Task: estimate the PBE0-D3(BJ) result for gaseous CuCp(CNMe) (CNMe: methyl isocyanide).
Answer: minimum Cu-C distance from the central atom to a ligand 1.782 Å, largest Cu-C separation between central Cu and a ligand C 2.192 Å, IAO charge on the central Cu 0.85 e and QTAIM atomic charge q(Cu) at the central atom 0.55 e